interstitial H in a stack of monoclinic HfO2(010) between TiN(001) electrodes, 4.2 Å from the electrode's outer plane at interface 1, in the monoclinic HfO2, 9.4×10¹³ per cm² / LAK (remark: one site in one model; includes another atom's leaving its site) / Bader electron transfer from the defect to the electrode -0.43 / net Bader charge of the H atom -0.60 e